Simulation summary

| Crystal | Space group | Case | Theory | Remark | Electron affinity χ [eV] | experiment |
|---|---|---|---|---|---|---|
| SnSSe | P21/m | sheet, 2 layers | r²SCAN | - | 5.27 | - |
| M-yttrium niobate(110) | - | 9.5 Å thick | GGA-PBEsol | - | 1.93 | - |
| ordered Mg0.5Zn0.5O(110) | P4/mmm | 6.4 Å thick | PBE+D3 | - | 2.98 | - |
| ordered Rb0.5K0.5CuO2(010) | Amm2 | 9.4 Å thick | GGA-PBEsol | - | 3.14 | - |
| AgBiS | Pnma | (010) surface, 4.4 Å film | GGA-PBEsol | - | 4.62 | - |
| stannic oxide(0001) | P3121 | 10.4 Å thick | RPBE | - | 5.11 | SnO2 (P42/mnm): electron affinity = 4.8 eV |
| ordered PbS0.6Se0.4(11-20) | R-3m | 4.2 Å thick | r²SCAN | - | 3.00 | - |
| Sb2SeTe2(010) | C2/m | 8.4 Å thick | GGA-PBE | - | 4.04 | - |
| CuPt-ordered In2AsSb | R3m | (11-20) surface, 8.8 Å film | PBE+D3(BJ) | - | 3.86 | - |
| ordered PbSn2Se1.5Te1.5(110) | P2/m | 3.8 Å thick | GGA-PBEsol | - | 4.19 | - |
| MgCdZnO3(11-20) | P3m1 | 6.3 Å thick | GGA-PBE | - | 4.17 | - |
| CdHg2Te3(010) | Imm2 | 13.8 Å thick | GGA-PBEsol | - | 4.46 | - |
| SnHfO4(100) | Cmmm | 10.2 Å thick | GGA-PBEsol | - | 6.18 | - |
| baddeleyite-type TiO2 | P21/c | (001) surface, 7.4 Å film | LDA+U | doubtful: the cells may differ in a second way, such as a distortion that only some of them made, so their differences needn't come from the stated change | 4.62 | TiO2 (rutile, P42/mnm): electron affinity = 4 eV (single crystal, derived from Au barrier height, assuming effective mass 9 m0, Au Schottky barrier) |
| ordered Cd0.5Zn0.5S(11-20) | P3m1 | 8.0 Å thick | GGA-PBEsol | - | 4.14 | - |
| ordered Sn0.25Si0.75(010) | Fmm2 | slab thickness 4.8 Å, H-passivated | rSCAN | - | 3.90 | - |
| In2AlSb3(100) | I-4m2 | 4.6 Å thick | GGA-PBE | - | 3.81 | - |
| ordered Sn0.2Ge0.8Te(010) | Cm | 8.4 Å thick | GGA-PBEsol | - | 4.09 | - |
| antimony(III) telluride | R-3m | free-standing 2D crystal, 1L | optB88-vdW | - | 4.40 | - |
| Al3PAs2(010) | Cc | 6.0 Å thick | HSE06@PBE | - | 4.91 | - |
| Cs3Rb3Cl3IBr2(100) | Cmm2 | 8.7 Å thick | r²SCAN | - | 0.84 | - |
| InGa2Al3Te6 | - | neutral Ga vacancy in a sheet, 36-atom cell | GGA-PBE | doubtful | 5.17 | - |
| Sr2MgH6(10-10) | P-3m1 | 14.1 Å thick | GGA-PBE | - | 1.15 | - |
| Cd2AsCl(11-20) | P3m1 | 4.4 Å thick | HSE | - | 3.40 | - |